DFT results

r2SCAN meta-GGA predicts that B on Si's site at the Si core of the 30° Shockley partial in SiC (F-43m) (Burgers vector 1/6⟨112⟩, line along ⟨110⟩, glide plane (111), core structure: glide set, with its core atoms paired along the line, one defect per 12.3 Å of line) (remark: this method missed its lab check in Si) has a binding energy to the dislocation (positive if they attract, Fermi level at mid-gap, charge +1 at the core and -1 in the bulk) of 2.05 eV, a binding energy to the dislocation (positive if they attract, charge +1) of 3.64 eV, a binding energy to the dislocation (positive if they attract, charge 0) of 2.20 eV and a binding energy to the dislocation (positive if they attract, charge -1) of 0.74 eV.
HSE06 on r²SCAN geometries predicts that Si on the As sublattice at the Ga-terminated core of the Frank partial dislocation of vacancy character in AsGa (F-43m, cubic) (1/3⟨111⟩ partial dislocation, line along ⟨110⟩, fault in the (111) plane, core configuration of lowest energy found, periodic images of the defect 16.0 Å apart along the line) (remark: the same calculation in r2SCAN missed its lab check in Si; includes the potential of a charged line, which depends on the cell) has a binding energy to the dislocation (positive if they attract, charge -1) of 0.27 eV.
r2SCAN meta-GGA predicts that substitutional Cd on the Ga site at the Sb-core 90° Shockley partial in GaSb (F-43m, cubic) (Burgers vector 1/6⟨112⟩, line along ⟨110⟩, glide plane (111), core structure: glide set, with the double-period reconstruction, one defect per 17.3 Å of line) (remark: this method missed its lab check in Si; includes the potential of a charged line, which depends on the cell) has a binding energy to the dislocation (positive if they attract, Fermi level 0.07 eV above the valence band) of 0.60 eV and a binding energy to the dislocation (positive if they attract, Fermi level 0.35 eV above the valence band) of 0.60 eV.
r2SCAN meta-GGA gives Fe_Al at the Al core of the 90° Shockley partial dislocation in AlAs (F-43m, cubic) (Burgers vector 1/6⟨112⟩, line along ⟨110⟩, glide plane (111), core structure: glide set, with the double-period reconstruction, one defect per 16.1 Å of line) (remark: this method missed its lab check in Si; includes the potential of a charged line, which depends on the cell) a binding energy to the dislocation (positive if they attract, Fermi level at mid-gap, charge +1 at the core and -1 in the bulk) of 0.87 eV and a binding energy to the dislocation (positive if they attract, charge -1) of 0.04 eV.
r2SCAN meta-GGA predicts that substitutional S on the Si site at a perfect screw dislocation in Si (Fd-3m, cubic) (Burgers vector 1/2⟨110⟩, line along ⟨110⟩, core structure: glide set, reconstructed with a double period, one defect per 15.4 Å of line) (remark: this method missed its lab check; the clean core has a lower form, which was corrected for) has a binding energy to the dislocation (positive if they attract, Fermi level 0.21 eV above the valence band) of 1.21 eV and a binding energy to the dislocation (positive if they attract, Fermi level 0.57 eV above the valence band) of 1.54 eV.